Simulation summary

Crystal  Symmetry  Functional  Energy by which the lowest direct gap exceeds the band gap with the DD-r2SCANH functional [eV]
monoclinic ordered In0.5Ga1.5O3  Cm, #8  DD-r2SCANH with spin-orbit coupling  0.28